Simulation summary

compound, symmetry, theory, remark, energy of mixing from AuIn2 and CuIn2 in the Fm-3m structure [meV/atom]
In8Au3Cu, "Pm-3m, cubic", LDA, doubtful: it includes the strain energy of another functional's geometry, -0.637
In4AuCu, "P4/mmm, tetragonal", WC, doubtful: it includes the strain energy of another functional's geometry, -1.747